First-principles data

We ran HSE on Co interstitial migration in zinc-blende boron nitride (space group F-43m, no. 216) (neutral charge state, unpaired electrons: 1) and found that its migration barrier for 3D percolation is 0.90 eV.